Calculated properties

Calculations on HfTi3 (P4/mmm) with r²SCAN yield a density of states within about 0.2 eV of the Fermi level of 1.538 states/eV per atom, a mean Fermi velocity of 3.415 10⁵ m/s, a Drude plasma energy (mean over directions) of 5.429 eV, a Drude plasma energy (in the basal plane) of 5.435 eV, a Drude plasma energy (along c) of 5.420 eV and a resistivity times mean free path, ρλ (mean over directions) of 6.351 10⁻¹⁶ Ω m².
With TM, we obtain for CaInAl (P-62m) (remark: doubtful) a density of states within about 0.2 eV of the Fermi level of 0.401 states/eV per atom.
Calculations on LaPtGe2Si (I4mm) with GGA-PBEsol yield a density of states within about 0.2 eV of the Fermi level of 0.274 states/eV per atom, a Drude plasma energy (mean over directions) of 4.637 eV, a Drude plasma energy (in the basal plane) of 5.263 eV, a Drude plasma energy (along c) of 3.017 eV, a resistivity times mean free path, ρλ (mean over directions) of 18.42 10⁻¹⁶ Ω m² and a resistivity times mean free path, ρλ (in the basal plane) of 14.59 10⁻¹⁶ Ω m².
With r2SCAN+rVV10, we obtain for V4Ni (C2/m) a density of states within about 0.2 eV of the Fermi level of 1.031 states/eV per atom.